Simulation summary

Compound, Symmetry, Functional, Result
barium silver bismuth telluride BaAgBiTe3, "P21/m, No. 11", r2SCAN+rVV10, 46 component of the elastic stiffness tensor in Voigt notation -1.0 GPa
BaAg2SiTeS3, "P1, No. 1", r2SCAN+rVV10, 24 component of the elastic stiffness tensor in Voigt notation 3.1 GPa; 25 component of the elastic stiffness tensor in Voigt notation -5.0 GPa; 26 component of the elastic stiffness tensor in Voigt notation -4.1 GPa; 34 component of the elastic stiffness tensor in Voigt notation 10.2 GPa; 35 component of the elastic stiffness tensor in Voigt notation -3.2 GPa; 36 component of the elastic stiffness tensor in Voigt notation 0.9 GPa
MnHfSnO6, P42nm, r2SCAN+U, 11 component of the elastic stiffness tensor in Voigt notation 283 GPa; 12 component of the elastic stiffness tensor in Voigt notation 193 GPa; 13 component of the elastic stiffness tensor in Voigt notation 151 GPa; 33 component of the elastic stiffness tensor in Voigt notation 449 GPa; 44 component of the elastic stiffness tensor in Voigt notation 111 GPa; 66 component of the elastic stiffness tensor in Voigt notation 215 GPa
Cs2Ag2TiS4, P42/mcm, r2SCAN+rVV10, 11 component of the elastic stiffness tensor in Voigt notation 62.6 GPa; 12 component of the elastic stiffness tensor in Voigt notation 16.2 GPa; 13 component of the elastic stiffness tensor in Voigt notation 19.1 GPa; 33 component of the elastic stiffness tensor in Voigt notation 42.4 GPa; 44 component of the elastic stiffness tensor in Voigt notation 14.5 GPa; 66 component of the elastic stiffness tensor in Voigt notation 15.2 GPa
intermetallic Hf3Au2, "I4/mmm, No. 139", r2SCAN, 11 component of the elastic stiffness tensor in Voigt notation 182 GPa; 12 component of the elastic stiffness tensor in Voigt notation 105 GPa; 13 component of the elastic stiffness tensor in Voigt notation 113 GPa; 33 component of the elastic stiffness tensor in Voigt notation 168 GPa; 44 component of the elastic stiffness tensor in Voigt notation 82.8 GPa; 66 component of the elastic stiffness tensor in Voigt notation 78.0 GPa
intermetallic Ir4PdGa5, "P4/mmm, No. 123", r2SCAN, 11 component of the elastic stiffness tensor in Voigt notation 378 GPa; 12 component of the elastic stiffness tensor in Voigt notation 108 GPa; 13 component of the elastic stiffness tensor in Voigt notation 190 GPa; 33 component of the elastic stiffness tensor in Voigt notation 252 GPa; 44 component of the elastic stiffness tensor in Voigt notation 62.3 GPa; 66 component of the elastic stiffness tensor in Voigt notation 66.1 GPa
ZnTiF6, Fm-3m, r2SCAN, 11 component of the elastic stiffness tensor in Voigt notation 203 GPa; 12 component of the elastic stiffness tensor in Voigt notation 42.3 GPa; 44 component of the elastic stiffness tensor in Voigt notation 21.0 GPa
tungsten cobalt silicide WCoSi, "Pnma, No. 62", r2SCAN, 44 component of the elastic stiffness tensor in Voigt notation 157 GPa; 55 component of the elastic stiffness tensor in Voigt notation 135 GPa; 66 component of the elastic stiffness tensor in Voigt notation 179 GPa
intermetallic Ca2MgIn5, "I4/mmm, No. 139", r2SCAN, 11 component of the elastic stiffness tensor in Voigt notation 84.6 GPa; 12 component of the elastic stiffness tensor in Voigt notation 15.0 GPa; 13 component of the elastic stiffness tensor in Voigt notation 26.7 GPa; 33 component of the elastic stiffness tensor in Voigt notation 82.2 GPa; 44 component of the elastic stiffness tensor in Voigt notation 33.4 GPa; 66 component of the elastic stiffness tensor in Voigt notation 26.9 GPa
intermetallic La2Ag2Ga3, "C2/m, No. 12", r2SCAN, 11 component of the elastic stiffness tensor in Voigt notation 114 GPa; 12 component of the elastic stiffness tensor in Voigt notation 52.8 GPa; 13 component of the elastic stiffness tensor in Voigt notation 47.0 GPa; 22 component of the elastic stiffness tensor in Voigt notation 126 GPa; 23 component of the elastic stiffness tensor in Voigt notation 38.2 GPa; 33 component of the elastic stiffness tensor in Voigt notation 102 GPa
lanthanum silver tin silicide La2Ag2SnSi, "P3m1, No. 156", r2SCAN, 11 component of the elastic stiffness tensor in Voigt notation 142 GPa; 12 component of the elastic stiffness tensor in Voigt notation 59.3 GPa; 13 component of the elastic stiffness tensor in Voigt notation 47.9 GPa; 33 component of the elastic stiffness tensor in Voigt notation 71.9 GPa; 44 component of the elastic stiffness tensor in Voigt notation 42.9 GPa; 14 component of the elastic stiffness tensor in Voigt notation 2.3 GPa
Mg2PdAl3, P63/mmc, r2SCAN, 11 component of the elastic stiffness tensor in Voigt notation 157 GPa; 12 component of the elastic stiffness tensor in Voigt notation 62.0 GPa; 13 component of the elastic stiffness tensor in Voigt notation 48.5 GPa; 33 component of the elastic stiffness tensor in Voigt notation 196 GPa; 44 component of the elastic stiffness tensor in Voigt notation 50.5 GPa
scandium indium selenide Sc2InSe, "P63/mmc, No. 194", r2SCAN, 11 component of the elastic stiffness tensor in Voigt notation 114 GPa; 12 component of the elastic stiffness tensor in Voigt notation 40.5 GPa; 13 component of the elastic stiffness tensor in Voigt notation 60.1 GPa; 33 component of the elastic stiffness tensor in Voigt notation 125 GPa; 44 component of the elastic stiffness tensor in Voigt notation 61.7 GPa
C4H6S4, "P21/c, No. 14", r2SCAN+rVV10, 11 component of the elastic stiffness tensor in Voigt notation 21.1 GPa; 12 component of the elastic stiffness tensor in Voigt notation 6.6 GPa; 13 component of the elastic stiffness tensor in Voigt notation 3.7 GPa; 22 component of the elastic stiffness tensor in Voigt notation 25.7 GPa; 23 component of the elastic stiffness tensor in Voigt notation 8.8 GPa; 33 component of the elastic stiffness tensor in Voigt notation 35.3 GPa
niobium chromium silicide Nb2Cr4Si5, "Ibam, No. 72", r2SCAN, 11 component of the elastic stiffness tensor in Voigt notation 373 GPa; 12 component of the elastic stiffness tensor in Voigt notation 104 GPa; 13 component of the elastic stiffness tensor in Voigt notation 58.3 GPa; 22 component of the elastic stiffness tensor in Voigt notation 357 GPa; 23 component of the elastic stiffness tensor in Voigt notation 61.2 GPa; 33 component of the elastic stiffness tensor in Voigt notation 337 GPa
C5H14Cl4N3Sb, P-1, r2SCAN+rVV10, 11 component of the elastic stiffness tensor in Voigt notation 20.6 GPa; 12 component of the elastic stiffness tensor in Voigt notation 9.1 GPa; 13 component of the elastic stiffness tensor in Voigt notation 11.3 GPa; 22 component of the elastic stiffness tensor in Voigt notation 17.5 GPa; 23 component of the elastic stiffness tensor in Voigt notation 8.2 GPa; 33 component of the elastic stiffness tensor in Voigt notation 18.2 GPa
SrAlSiN3, "P21, No. 4", r2SCAN, 44 component of the elastic stiffness tensor in Voigt notation 94.6 GPa; 55 component of the elastic stiffness tensor in Voigt notation 112 GPa; 66 component of the elastic stiffness tensor in Voigt notation 98.2 GPa; 15 component of the elastic stiffness tensor in Voigt notation -36.1 GPa; 25 component of the elastic stiffness tensor in Voigt notation 27.7 GPa; 35 component of the elastic stiffness tensor in Voigt notation 18.9 GPa
Ho2Ni2Al, Immm, r2SCAN, 44 component of the elastic stiffness tensor in Voigt notation 23.4 GPa; 55 component of the elastic stiffness tensor in Voigt notation 37.7 GPa; 66 component of the elastic stiffness tensor in Voigt notation 58.5 GPa
intermetallic YNi5Zn7, "Imm2, No. 44", r2SCAN, 11 component of the elastic stiffness tensor in Voigt notation 228 GPa; 12 component of the elastic stiffness tensor in Voigt notation 84.7 GPa; 13 component of the elastic stiffness tensor in Voigt notation 77.2 GPa; 22 component of the elastic stiffness tensor in Voigt notation 260 GPa; 23 component of the elastic stiffness tensor in Voigt notation 63.4 GPa; 33 component of the elastic stiffness tensor in Voigt notation 253 GPa
CrSnO(BO3), Pnma, r2SCAN+U, 11 component of the elastic stiffness tensor in Voigt notation 109 GPa; 12 component of the elastic stiffness tensor in Voigt notation 60.0 GPa; 13 component of the elastic stiffness tensor in Voigt notation 76.3 GPa; 22 component of the elastic stiffness tensor in Voigt notation 226 GPa; 23 component of the elastic stiffness tensor in Voigt notation 82.2 GPa; 33 component of the elastic stiffness tensor in Voigt notation 136 GPa
Y4Bi2AsSe, "P2/m, No. 10", r2SCAN+rVV10, 46 component of the elastic stiffness tensor in Voigt notation 19.0 GPa
Mn4SiO4(TeO3)Br2, P21/m, r2SCAN+U+rVV10, 44 component of the elastic stiffness tensor in Voigt notation 7.5 GPa; 55 component of the elastic stiffness tensor in Voigt notation 28.9 GPa; 66 component of the elastic stiffness tensor in Voigt notation 32.4 GPa; 15 component of the elastic stiffness tensor in Voigt notation -9.6 GPa; 25 component of the elastic stiffness tensor in Voigt notation -3.8 GPa; 35 component of the elastic stiffness tensor in Voigt notation -5.1 GPa
Ba5LaSi6, Pnma, r2SCAN, 11 component of the elastic stiffness tensor in Voigt notation 54.0 GPa; 12 component of the elastic stiffness tensor in Voigt notation 22.2 GPa; 13 component of the elastic stiffness tensor in Voigt notation 18.6 GPa; 22 component of the elastic stiffness tensor in Voigt notation 82.1 GPa; 23 component of the elastic stiffness tensor in Voigt notation 23.0 GPa; 33 component of the elastic stiffness tensor in Voigt notation 59.7 GPa
barium chromium nickel arsenide BaCrNiAs2, "I-4m2, No. 119", r2SCAN, 11 component of the elastic stiffness tensor in Voigt notation 130 GPa; 12 component of the elastic stiffness tensor in Voigt notation 27.2 GPa; 13 component of the elastic stiffness tensor in Voigt notation 44.4 GPa; 33 component of the elastic stiffness tensor in Voigt notation 96.2 GPa; 44 component of the elastic stiffness tensor in Voigt notation 38.8 GPa; 66 component of the elastic stiffness tensor in Voigt notation 47.1 GPa